Calculated properties

the reaction Rh(cod)(Cp)* → Rh(cyclo[CCH2CH2CHCHCH2CH2CH])(Cp)* + H* on Rh(100), cod: 1,5-cyclooctadiene by r2SCAN+rVV10//rev-vdW-DF2 (remark: this method puts whole depositions too far uphill; an adsorbate's ring lies on the surface, and has nearly left its metal) => reaction energy E_rxn, non-interacting separate adsorbates -2.40 eV
(0001) surface of β-Si3N4 with 6.0 NH2 nm⁻² and 6.0 NH nm⁻², etch step (*N)2TiF2 + HF(g) + H2O(g) → (*N)TiF3 + *NH + H2O(g) (HF breaking the Ti-N back bond, with H2O as the proton's relay; once the site has reacted with 1 HF; Ti in place of the reacting Si atom; the site also has a dative bond to *NH2), 1.50 nm² supercell by RPBE//r2SCAN+rVV10 (remark: not checked against measurements; other bonds change too) => minimum ΔE_rxn over the sites sampled (separated reactants → separated products) -1.40 eV
dissociation of adsorbed SiHCl3 into adsorbed SiHCl2 and adsorbed Cl on Ni-terminated δ-Ni2Si(100), axes ordered b < a < c, at a CO precoverage of 5.7 nm⁻², supercell area of 1.05 nm² by optB88-vdW//rev-vdW-DF2 (remark: not checked against measurements; the layer rearranges into a higher form than its reference, and a lower one may exist; it may split as it lands) => reaction energy E_rxn, non-interacting separate adsorbates -0.65 eV
reaction Cu(cyclo[CCHCHCHCH])(P(CH3)3)* → Cu(P(CH3)3)* + cyclo[CCHCHCHCH]* on Al/Cu-terminated η2-CuAl(001) (axes b < c < a) by optB88-vdW//rev-vdW-DF2 (remark: this method puts whole depositions too far uphill) => reaction energy E_rxn, non-interacting separate adsorbates -0.29 eV
amorphous SiC:H dielectric whose H atomic fraction is 42% (represented by Si40C44H60), reaction Si-H + HBr → Si-Br + H2 of one molecule with one Si-H bond, one site selected for low final-state energy, d(Si–H) = 1.49 Å, attacked Si with 1 H and 3 C neighbors, leaving H with 1 Si by r2SCAN+rVV10 (remark: this method missed its lab check on reaction energies; the glass is a bond-switching model) => overall reaction energy from the separated molecule and glass to the reacted glass and gaseous by-product (negative if exothermic) -1.07 eV
reaction Cu(C2H5)* → Cu* + C2H5* on Al/Cu-terminated θ-CuAl2(101) by optB88-vdW//rev-vdW-DF2 (remark: this method puts whole depositions too far uphill) => reaction energy E_rxn, non-interacting separate adsorbates -0.29 eV
bond scission of adsorbed CHC(O)O that gives CHCO* and O* on iridium (100) by RPBE//rev-vdW-DF2 (remark: not checked against measurements) => reaction energy E_rxn, non-interacting separate adsorbates 0.11 eV
reaction Al(N(CH3)2)I2* → Al(N(CH3)2)I* + I* on Al-terminated D023-ZrAl3(110) by optB88-vdW//rev-vdW-DF2 (remark: this method puts whole depositions too far uphill) => reaction energy E_rxn, non-interacting separate adsorbates -0.26 eV
bond scission in MoF5* yielding MoF4* + F* on Si-terminated Mo3Si(110) after adsorption of an additional 17.7 Si atoms nm⁻², supercell area of 1.35 nm² by r2SCAN+rVV10//rev-vdW-DF2 (remark: this method puts whole depositions too far uphill; the surface itself rearranges; the search may have missed a lower arrangement of the layer) => reaction energy E_rxn, non-interacting separate adsorbates -0.39 eV
CH3OH* → CH3O* + H* on Mo(110) already carrying 4.5 × 10¹⁴ N(CH3)2/cm², supercell area of 1.12 nm² by RPBE//rev-vdW-DF2 (remark: not checked against measurements; the layer rearranges into a higher form than its reference, and a lower one may exist) => reaction energy E_rxn, non-interacting separate adsorbates -0.90 eV
loss of one Cl from adsorbed SiCl2OC(CH3)(CHC(CH3)(O)) to adsorbed SiClOC(CH3)(CHC(CH3)(O)) plus adsorbed Cl on Sc/Si-terminated ScSi(010) in the c < a < b setting by r2SCAN+rVV10//rev-vdW-DF2 (remark: not checked against measurements) => reaction energy E_rxn, non-interacting separate adsorbates -1.25 eV
the reaction Ni(tmeda)Cl* + AlH(CH3)2Cl* → NiH(tmeda)Cl* + Al(CH3)2Cl* on Al-terminated NiAl(100), tmeda: tetramethylethylenediamine by rev-vdW-DF2 (remark: this method puts whole depositions too far uphill; a bond is so stretched that an adsorbate may be little more than its pieces) => reaction energy E_rxn, non-interacting separate adsorbates -0.19 eV
clean (110) facet of GaAs, etch step *GaF + HF(g) → *GaF-F + H (on 1 As) (HF splitting its H-F bond; once the site has reacted with 1 HF), cell area 1.35 nm² by RPBE//r2SCAN+rVV10 (remark: not checked against measurements; other bonds change too; the product isn't quite the equation's) => ΔE (separated reactants → product) -0.28 eV
AlN (0001) surface, 2×2, Al adatoms, otherwise adsorbate-free, reaction N2H4(g) → NH2* + NH2* (dissociative adsorption; NH2 goes to the Al adatom and NH2 to the Al rest atom) at an adatom and the nearest rest atom (bare Al and bare Al), 1.00 nm² supercell by RPBE//r2SCAN+rVV10 (remark: not checked against measurements) => reaction energy ΔE, separated reactants → product -4.16 eV
H loss from adsorbed Mo(NH3)(CO)5 to give Mo(NH2)(CO)5* and H* on β-Mo2N(001) with Mo/N termination by r2SCAN+rVV10//rev-vdW-DF2 (remark: this method puts whole depositions too far uphill) => reaction energy E_rxn, non-interacting separate adsorbates 0.18 eV
bare cubic TaN(100), distorted, etch step Cl2(g) → 2 Cl (each on 1 Ta) (Cl2 breaking its Cl-Cl bond), 1.54 nm² supercell by RPBE//r2SCAN+rVV10 (remark: not checked against measurements; its electronic state is in doubt; the ideal slab's distortion is peculiar to this cell) => ΔE_rxn (separated reactants → product) -4.51 eV
amorphous SiO2 with 4.1 OH per nm², reaction O-H* + O-VCl3* → (O)2VCl2* + HCl (later ligand exchange; following O-H* + VCl4 → O-VCl3* + HCl; the grafted V is bonded to one O and one OH of the surface), 1.45 nm² cell by HSE06-D3(BJ)//r2SCAN+rVV10 (remark: not checked against measurements; one patch of a glass that a learned potential made) => ΔE to the non-interacting products (reaction energy) 0.68 eV, reaction energy, final state = products on the surface before desorption 0.31 eV, ΔE_des of the gaseous product 0.37 eV
RuAl(110) with 1.0 F per square nanometre adsorbed on its terrace, etch step *RuF2 + *F → RuF3(g) (the Ru is an adatom, and takes F from the terrace), 1.00 nm² supercell by rev-vdW-DF2//r2SCAN+rVV10 (remark: not checked against measurements; its electronic state is in doubt; r2SCAN+rVV10's magnetism here may be an artefact) => ΔE_r for forming the adsorbed products, before they desorb 0.81 eV, energy of reaction forming the adsorbed product, lowest-energy structure found 0.12 eV
H-Ge(100) surface (2×1, 1 H on each dimer atom), etch step (*Ge)2(*GeH)Ge• + HF(g) → (*Ge)2(*GeH)GeF + H(g) (the dangling bond taking F from HF), cell area 1.28 nm² by RPBE//r2SCAN+rVV10 (remark: not checked against measurements) => overall reaction energy (isolated reactants to isolated products) 1.29 eV
zinc-blende-structure ZnS(110), clean, etch step *SH + *SH → *S + H2S(g) (H2S forming from SH and a neighbouring SH; once the site has reacted with 2 HBr), 1.22 nm² supercell by HSE06-D3(BJ)//r2SCAN+rVV10 (remark: not checked against measurements; the initial surface may have a lower form) => reaction energy with the separated products as the final state 1.17 eV, ΔE_r for forming the adsorbed products, before they desorb 0.11 eV
H abstraction from CH3OH* to give CH3O* and H* on Ru(10-15) bearing 1.8 PhEt per nm², 1.69 nm² cell, PhEt: ethylbenzene by r2SCAN+rVV10//rev-vdW-DF2 (remark: not checked against measurements) => reaction energy E_rxn, non-interacting separate adsorbates -1.18 eV
uncovered 4H-SiC(11-20), etch step XeF2(g) → F (on 1 Si) + XeF (on 1 C) (XeF2 breaking its Xe-F bond), 1.07 nm² supercell by r2SCAN+rVV10 (remark: not checked against measurements) => ΔE_rxn (separated reactants → product) -4.19 eV
Hf(N(CH3)2)3(NH3)(ads) → Hf(N(CH3)2)3(ads) + NH3(ads) on the Hf/N-terminated HfN(100) surface by optB88-vdW//rev-vdW-DF2 (remark: this method puts whole depositions too far uphill) => reaction energy E_rxn, non-interacting separate adsorbates -0.55 eV
bond scission of adsorbed CH3CH2CH3 that gives CH3CH2CH2* and H* on platinum (111) by RPBE//rev-vdW-DF2 (remark: not checked against measurements) => reaction energy E_rxn, non-interacting separate adsorbates 0.18 eV